crystal, symmetry, system, method, remark, result
a single Au adatom at an A step (with a square microfacet) of Pt(111), -, -, DFT (PBEsol), the same calculation in r2SCAN+rVV10 missed its lab check on metal adatoms, "adsorption energy at the base of the step, with respect to an isolated atom (negative means binding) -3.948 eV"
Ga on As's site near the interface of Al2O3 on cation-terminated In0.5Ga0.5As(001), -, "8.0 Å into the In0.5Ga0.5As from interface 1, the upper cation-terminated (001) face of In0.5Ga0.5As against Al2O3, at a site bonded to 2 Ga + 2 In", r2SCAN meta-GGA, one site in one model; the same calculation in HSE06 missed its lab check, U_eff = E(q+1) + E(q−1) − 2E(q) at q = 0 0.44 eV; U_eff = E(q+1) + E(q−1) − 2E(q) at q = -1 0.37 eV
adsorbed SiCl3CH2CHCH2 on Ni–Si-terminated NiSi(010) (lattice constants ordered b < a < c), -, -, detailed balance with unit sticking on r²SCAN+rVV10//rev-vdW-DF2, the same calculation in rev-vdW-DF2 missed its lab check on binding energies, lg(k_des/s⁻¹) at T = 200 °C -6.5; lg(k_des/s⁻¹) at T = 300 °C -2.0; lg(k_des/s⁻¹) at T = 400 °C 1.1
SnO2 (amorphous), -, "one N2 molecule, at one cell's bottleneck, in a ring of 6 Sn and 6 O atoms, centred 1.32 Å from the nearest atom of the undisturbed glass, closest contact N to O 2.26 Å, at the transition state", r²SCAN+rVV10, "a learned potential made the glass; bonds of the glass change; for the intact gas, which may also react with the glass; a lower path may be missing", "rigid-host harmonic ω_max of the guest 2340 1/cm; 2nd highest harmonic vibrational wavenumber of the guest in the rigid glass 420 1/cm; guest harm. vib. freq. (3rd highest, glass fixed) 390 1/cm; ω_harm of the guest (4th highest mode, fixed host) 300 1/cm; ω_harm of the guest (5th highest mode, fixed host) 260 1/cm"
4H-SiC, -, "Cl_{C}–C_{Si} complex, 4H polytype, charge 0, spin 1/2, on the hexagonal site of C and the quasi-cubic site of Si, about Cs symmetry, nucleus: Cl with 3 Si at 2.18 to 2.51 Å, part of the defect, 2.51 Å from the atom with the most spin", HSE06 hybrid DFT, the isotropic part lacks core polarization; in a test radical the isotropic part was over 25% off the all-electron value, Fermi contact term for ³⁵Cl 34.8 MHz; anisotropic ³⁵Cl hyperfine parameter b (A∥ = a + 2b) 2.67 MHz
InGaZnO4, P2/m, "Hf on In's site next to a vacancy of Ga, with its cations ordered, on the In site with 6 O neighbours at a mean 2.19 Å, net spin 1 μB at charge -1 and 0 μB at charge -2", HISS, -, generalised configuration coordinate offset ΔQ between the -1 and -2 charge states 3.88 amu^½ Å; largest atomic displacement between the -1 and -2 charge states 0.21 angstrom
interstitial carbon near the interface between amorphous SiO2 and the underlying amorphous InGaZnO4, -, "1.4 Å into the amorphous InGaZnO4 from interface 2, bonded to 1 Ga + 2 O at charge +2, bonded to 2 O + 1 Zn at charge 0", r2SCAN meta-GGA, one site in one model; one charge is only metastable; the glass itself may hold the carrier; includes a wider rearrangement of the stack; not converged with the cell's size; the same calculation in HSE06 missed its lab check, (+2/+1) charge transition level above the VBM of amorphous InGaZnO4 2.16 eV
"hydroxylated monoclinic ZrO2(-111), with 2.3 terminal OH, 2.3 bridging OH and 2.3 H2O per nm²", -, "surface Zr atom (bonded to 6 O, and to N of the adsorbate; 1.9 Å below the adsorbate-free surface's top heavy atom) beside the adsorbed product of the step O-H* + Hf(NEtMe)4 → O-Hf(NEtMe)3* + HNEtMe, coverage 0.75 per nm²", HSE06 ΔSCF on r²SCAN+rVV10 geometries, "its lab check passed, but had no case like this; the product may have lower forms; less sure for a transition metal in a compound", Zr 3d5/2 binding energy shift relative to the substrate peak 0.03 eV
AlN, -, "Mn_{Al}, charge 0, spin 2, about C3v symmetry, nucleus: N with 3 Al at 1.86 to 1.89 Å and 1 Mn at 1.99 Å, 1.99 Å from the atom with the most spin, mean of 3 alike", HSE06 hybrid DFT, -, smallest-magnitude principal value of the ¹⁴N hyperfine tensor 0.39 MHz; ¹⁴N A-tensor eigenvalue of intermediate magnitude 1.93 MHz; principal ¹⁴N hyperfine coupling constant of largest magnitude 2.91 MHz; core polarisation term of the ¹⁴N isotropic HFCC -0.49 MHz
Al(111) (clean surface), -, "O atom (bonded to H and C, and to Al of the surface) of intact adsorbed iPrOH, coverage 0.91 per nm²", PBEsol ΔSCF on r²SCAN+rVV10 geometries, "its lab check passed, but had no case like this", "O 1s core-level binding energy (CLBE, Fermi-level reference, aligned to one measured peak) 534.04 eV"
the third intermediate in the aqueous cleavage of the Si-O bond of SiF3-OZr(OH)3 (a cluster model of a silicate of Zr) by OH⁻, -, "3 further explicit waters, etchant at 1 mol/L, associative path; at this point: adduct", B3LYP-D4/C-PCM, -, Si–O distance to the leaving group 1.850 angstrom
polar orthorhombic (Pca21) Hf0.5Zr0.5O2 with Sr on 6.25% of the cation sites and compensating vacancies on 3.12% of the O sites, -, "(111) film at 0% biaxial strain, one quasi-random Hf15Zr15Sr2O62 cell, uniform polarization reversal with the polar and spacer layers swapping roles", DFT (PBEsol), not checked against measurements, "transition-state energy for polarization switching, relative to the initial polar state 53.9 meV per formula unit; energy of the switched state referenced to the as-built state, dopants staying on the same sites 51.8 meV per formula unit; Ps = ΔP/2 along the c axis 39.5 μC/cm2"
Sn diffusion along the Σ7 (21-30)[0001] symmetric tilt grain boundary in hcp Ru, -, -, r2SCAN meta-GGA, this method missed its lab check, "diffusion barrier of the Sn_RuV_Ru pair along [0001] 2.46 eV; diffusion barrier of the Sn_RuV_Ru pair along [4-510] 3.38 eV; Em(Sn_i) along [0001], interstitial or interstitialcy 1.97 eV; Em(Sn_i) along [4-510], interstitial or interstitialcy 3.28 eV"
transition state of the gas-phase abstraction Cu(dmap)2 + OH → Cu(CH3N(CH3)CH2C(CH3)O)(dmap) + H2O, -, singlet path; dmap: 1-dimethylamino-2-propoxide, ωB97X-D3(BJ), spin-contaminated, breaking carbon–hydrogen bond distance 1.16 angstrom; order of the breaking carbon-hydrogen bond from Mayer analysis 0.75; r_O–H (forming bond) 1.72 angstrom; Mayer bond order (MBO) of the O–H bond being formed 0.15
hexagonal HfB2, P6/mmm, migration of the Ta interstitial, PBEsol on r²SCAN geometries, not checked against measurements, "ΔE (true interstitial − most stable form, on a host atom's site) 0.17 eV"
regular Si-Si bond with added 2 F near the interface of SiO2 on relaxed Si0.5Ge0.5(001), -, 0.7 Å into the Si0.5Ge0.5 from interface 2, HSE06 hybrid DFT, one site in one model, net spin moment of the cell at charge +2 0.00 Bohr magnetons
"reaction MoI4(g) + 2 Si2H6(g) → MoSi2(s) + 2 SiI2(g) + 6 H2(g), per MoI4 consumed", -, -, ωB97M(2) with measured sublimation enthalpies and rev-vdW-DF2's formation energy of the solid, the same calculation in ωB97M-V missed its lab check, 298 K reaction enthalpy -1.52 eV
amorphous HfO2 on monolayer WSe2, -, Se atom (bonded to 3 W at 2.49 to 2.51 Å; 3.5 Å from the defect's centre; 1.4 Å into the monolayer WSe2 from the other interface) at a Se vacancy (charge -2; 1.6 Å into the monolayer WSe2 from the interface) in a stack, HSE06 on HSE06+D3(BJ) geometries, one small model of the interface, ground-state IAO charge of Se -0.19 e
dissociation of adsorbed BH3 to adsorbed BH2 and H on Ir(111) with 3.1 preadsorbed acetylacetonate ligands per nm², -, "1.61 nm² cell, acac: acetylacetonate", r²SCAN+rVV10//rev-vdW-DF2, the same calculation in rev-vdW-DF2 missed its lab check on clean surfaces' barriers; the layer has a lower arrangement that the search missed; the search may have missed a lower arrangement of the layer; any barrier to entering the layer is left out; no saddle was found on the path; further bonds break past the saddle; the top lies below the separated reactants or products, "maximum energy along the proposed reaction path, relative to the gas-phase reactant -2.71 eV"
3C-SiC (F-43m) with Se on 6.25% of the C sites (3.0×10²¹ cm⁻³), -, "periodic array of neutral dopants, at the undoped r2SCAN lattice, no spin-orbit coupling", r2SCAN meta-GGA, the same calculation in HSE06 missed its lab check, calculated Eg(charged) − Eg(neutral) for the undoped host with as many extra electrons in jellium -0.056 eV; electron optical mass in the jellium-doped pure host at equal carrier density 0.461 m_0; intraband plasma frequency of the pure host at equal electron doping with a homogeneous neutralizing background 4.25 eV
CH3CH2OH* → CH3CHOH* + H* on Mo(110) precovered with 10.7 CO/nm², -, 1.12 nm² cell, r²SCAN+rVV10//rev-vdW-DF2, the same calculation in rev-vdW-DF2 missed its lab check on clean surfaces' barriers, activation energy from the adsorbed reactant 1.05 eV; saddle-point energy with respect to the gaseous reactant 0.33 eV
zinc-blende CdTe, F-43m, "vacancy of Cd next to interstitial H, charge +1, Cs symmetry, local vibrational mode: the 3rd highest of 3 found about its light atoms, a bend or wag of H across its bond to Te", HSE06 at r²SCAN's lattice, -, harmonic wavenumber for a supercell of 64 lattice sites with single-k-point sampling 393 1/cm
Mg in place of one Ni atom 4.0 Å below the ferromagnetic Ni(111) surface, -, -, rev-vdW-DF2, -, h_Mg above the clean-surface top atomic plane -3.97 angstrom; Mg displacement from the ideal lattice site 0.04 angstrom; distance from the magnesium atom to its nearest nickel neighbor 2.50 angstrom; atoms-in-molecules (AIM) charge of magnesium 1.50 e; change in slab magnetic moment -1.9 Bohr magnetons; maximum host-atom displacement 0.09 angstrom
In-Ga-O in the amorphous phase (In:Ga at. ratio 1:5), -, "O atom (bonded to 3 Ga; 3.00 Å from the defect) at an O vacancy holding one H (charge -1; as H on metal; the missing O was bonded to 1 In and 2 Ga; nearest metals Ga at 1.8 Å, In at 2.1 Å, Ga at 2.1 Å, Ga at 3.4 Å and Ga at 3.6 Å)", LAK on r²SCAN geometries, "such values missed their lab check; a learned potential made the glass; metals trap two of the electrons, and in HSE06 such forms are almost never as stable as charge +1", NQCC C_Q for ¹⁷O 4.30 MHz
In-Zn-O in the amorphous phase (In:Zn at. ratio 1:3), -, "O atom (bonded to 1 In and 3 Zn; 3.20 Å from the defect) at an O vacancy holding two H (charge 0; as two H on metals; the missing O was bonded to 1 In and 3 Zn; nearest metals In at 2.0 Å, Zn at 2.1 Å, Zn at 2.1 Å, Zn at 2.3 Å and In at 3.3 Å)", LAK on r²SCAN geometries, "such values missed their lab check; a learned potential made the glass; the sign means little, as η is near 1", NQCC C_Q for ¹⁷O -2.42 MHz
the aqueous cleavage of the Si-O bond of Si(OH)2F-OSiH3 (a cluster model of SiO2) by F⁻, -, "6 further explicit waters, etchant at 1 mol/L, associative path", ωB97M-V/C-PCM//B3LYP-D4, this method missed its lab check; the change with temperature is unreliable, log10 of the Eyring rate constant per bond (s⁻¹) at 80 °C and 1 M etchant 3.5
the aqueous equilibrium [Mn(C2H4NO2)(H2O)4]⁺ + C2H4NO2⁻ ⇌ [Mn(C2H4NO2)2(H2O)2] + 2 H2O, -, "ligand, in any protonation state: glycinate", r²SCAN-D4/SMD//B3LYP-D4 with no outer waters, the same calculation in ωB97M-V/SMD missed its lab check; the method's mean absolute error on like measurements is 10.1 log units, base-10 logarithm of the binding constant K at 25 °C 8.8
the reaction Rh(EtCp)(chd)* → Rh(cyclo[CH2CHCHCHCHCH])(EtCp)* + H* on Rh(211) precovered with 11.2 H per nm², -, "1.78 nm² cell, chd: 1,3-cyclohexadiene", harmonic transition-state theory on optB88-vdW//rev-vdW-DF2, "the same calculation in rev-vdW-DF2 missed its lab check on clean surfaces' barriers; the barrier may be far too high, as the path may not begin at the reactant's lowest pose; only an estimate, as no saddle converged; may be too fast, as any rise to the separated fragments isn't counted; further bonds break past the saddle", "log10 k_fwd (s⁻¹) at 200 °C 4.5; log10 k_fwd (s⁻¹) at 300 °C 6.1; log10 k_fwd (s⁻¹) at 400 °C 7.3; log10 of the reactive sticking coefficient at 300 °C, neglecting site blocking by the layer 0.0"
Co(tmeda)Cl2 adsorbed on Co/Si-terminated CoSi(100) precovered with 6.4 Cl per nm², -, "1.56 nm² cell, tmeda: tetramethylethylenediamine", RPBE//rev-vdW-DF2, the same calculation in rev-vdW-DF2 missed its lab check on clean surfaces; it binds differently on the clean surface, ΔE_ads relative to the clean surface (positive = weaker adsorption) 2.34 eV
polar Pca2₁ phase of ZrO2 with 12.5 cat.% Sc and 6.25 cat.% Mo, -, "stress-free, one quasi-random Zr26Sc4Mo2O64 cell, uniform polarization reversal through the tetragonal structure", DFT-LDA, the same calculation in r2SCAN+rVV10 missed its lab check; real films switch at far lower fields, "intrinsic Ec from the steepest slope of the path (forward) 9.3 MV/cm; intrinsic coercive field for backward switching, from the steepest slope of the energy path 10.0 MV/cm"
theta-TaN(0001) terminated by Ta, -, "ordered monolayer of the carboxylic acid C7H6O2 (R-COOH → RCOO* + ½ H2, R = phenyl), 3.84 molecules per nm², 2 per cell", rev-vdW-DF2, not checked against measurements, work function of the unfunctionalized surface 5.26 eV
AlBrI* → AlBr* + I* over the clean Al-terminated D023-ZrAl3(110) surface, -, -, r²SCAN+rVV10//rev-vdW-DF2, the same calculation in rev-vdW-DF2 missed its lab check, activation energy from the adsorbed reactant 0.15 eV